Computed values

Within rev-vdW-DF2, ordered Sn$_{0.125}$Si$_{0.375}$Ge$_{0.5}$ (space group Cm) is found to have a DOS within ~0.4 eV of E$_{F}$ of 0.080 states/eV per atom. Within optB88-vdW, Mo$_{3}$NbS$_{8}$ (space group Pm) is found to have a DOS within ~0.4 eV of E$_{F}$ of 0.401 states/eV per atom. beta-NiZn (space group Pm-3m) was studied in PBE (remark: doubtful: the average over energy may be far from the value at the Fermi level itself, and can even change the other way), where its DOS within ~0.4 eV of E$_{F}$ equals 0.499 states/eV per atom. MoS$_{2}$Se$_{2}$Sn (space group P3m1) (-0.75% equibiaxial strain in (0001)) was studied in r²SCAN+rVV10, where its DOS within ~0.4 eV of E$_{F}$ equals 0.171 states/eV per atom, its E$_{strain}$ equals 1.813 meV/atom and its ⟨σ$_{∥}$⟩ (tension positive) equals -1.615 GPa. MoNbPt$_{4}$Si$_{6}$ (space group Pm) (-0.5% axial strain in the [010] direction) was studied in PBE, where its DOS within ~0.4 eV of E$_{F}$ equals 0.231 states/eV per atom, its E$_{strain}$ equals 0.233 meV/atom and its uniaxial tensile stress (negative in compression) equals -0.972 GPa. Y3Ag4 (space group R-3) was studied in r2SCAN, where its DOS within ~0.4 eV of E$_{F}$ equals 0.685 states/eV per atom. Al$_{2}$BiGa$_{3}$N$_{6}$ (space group P3m1) was studied in SCAN (remark: doubtful), where its DOS within ~0.4 eV of E$_{F}$ equals 0.224 states/eV per atom. Within AM05, Sb$_{3}$Th$_{5}$ (space group P6$_{3}$/mcm) (under 2 GPa pressure) is found to have a DOS within ~0.4 eV of E$_{F}$ of 1.101 states/eV per atom. Within LDA, Ge2SbAlTe5 (space group P3m1) (P3m1 order with 30% unlike pairs) is found to have a DOS within ~0.4 eV of E$_{F}$ of 0.187 states/eV per atom. Ta2ReMoSe8 (space group P3m1) was studied in PBE+D3(BJ), where its DOS within ~0.4 eV of E$_{F}$ equals 0.524 states/eV per atom, its spin polarization P close to the Fermi level equals 7.19 % and its maximum site-projected spin moment equals 0.424 μ_B. Within LAK, KCo2Zn9 (space group P6/mmm, hexagonal) is found to have a DOS within ~0.4 eV of E$_{F}$ of 0.506 states/eV per atom. Within LDA, Mo3ReS6Se2 (space group Cm, monoclinic) is found to have a DOS within ~0.4 eV of E$_{F}$ of 0.229 states/eV per atom. NbSi$_{8}$Ti$_{2}$Zr (space group Pm) (-2% axial strain in the [100] direction) was studied in r2SCAN, where its DOS within ~0.4 eV of E$_{F}$ equals 0.317 states/eV per atom, its E$_{strain}$ equals 4.209 meV/atom and its uniaxial tensile stress (negative in compression) equals -4.535 GPa. B$_{5}$P$_{6}$Sb (space group P$\bar{6}$2m) (under 2 GPa pressure) was studied in LDA, where its DOS within ~0.4 eV of E$_{F}$ equals 0.277 states/eV per atom. Within PBEsol, Cd$_{3}$Cu$_{2}$MgO$_{6}$ (space group P3m1) (+0.8% equibiaxial strain in (0001)) is found to have a DOS within ~0.4 eV of E$_{F}$ of 0.301 states/eV per atom, an E$_{strain}$ of 0.514 meV/atom and a ⟨σ$_{∥}$⟩ (tension positive) of 1.014 GPa. MoNb$_{2}$O$_{8}$W (space group C2/m) was studied in PBE, where its DOS within ~0.4 eV of E$_{F}$ equals 0.454 states/eV per atom, its spin polarization P close to the Fermi level equals -3.54 % and its maximum site-projected spin moment equals 0.499 μ_B. Within PBEsol, Ga2NP (space group Cm) (+2% uniaxial strain along [100]) is found to have a DOS within ~0.4 eV of E$_{F}$ of 0.026 states/eV per atom, an E$_{strain}$ of 3.201 meV/atom and a uniaxial tensile stress (negative in compression) of 3.417 GPa. Nb3W3C2N4 (space group Cm) was studied in RPBE, where its DOS within ~0.4 eV of E$_{F}$ equals 0.176 states/eV per atom. Ag$_{3}$CuIn$_{8}$ (space group C222) (-2.4% axial strain in the [100] direction) was studied in LAK, where its DOS within ~0.4 eV of E$_{F}$ equals 0.323 states/eV per atom. HfN$_{4}$TiZr$_{2}$ (space group Imma) (Imma ordered phase, 46% dissimilar pairs) was studied in PBE, where its DOS within ~0.4 eV of E$_{F}$ equals 0.369 states/eV per atom and its ΔE relative to the Cmmm configuration equals -14.13 meV/atom. Within r2SCAN, CuInO (space group Cmme) (remark: doubtful: it relaxed to a cell whose proportions differ from the given one's by over 8%) is found to have a DOS within ~0.4 eV of E$_{F}$ of 0.126 states/eV per atom. Within PBE, TaSiCSn (space group P3m1) is found to have a DOS within ~0.4 eV of E$_{F}$ of 0.669 states/eV per atom. Within PBE, Co$_{4}$NiO$_{8}$PdPt$_{2}$ (space group C2/m) is found to have a DOS within ~0.4 eV of E$_{F}$ of 0.368 states/eV per atom and a spin polarization P close to the Fermi level of -1.59 %. Within WC, MoN$_{2}$Ti (space group P$\bar{6}$) is found to have a DOS within ~0.4 eV of E$_{F}$ of 0.182 states/eV per atom.